Calculated properties

1. Ag2Na (space group Fd-3m): r2SCAN net magnetization 0.0 μB per atom